Computed values

compound & symmetry & method & result \\
\hline
CuInMgNi & No. 216 & r2SCAN meta-GGA & magnetic moment per atom 0.00 Bohr magnetons per atom \\
LiN3 (lithium azide) & No. 12 & DD-r2SCANH & theoretical band-gap energy 6.86 eV \\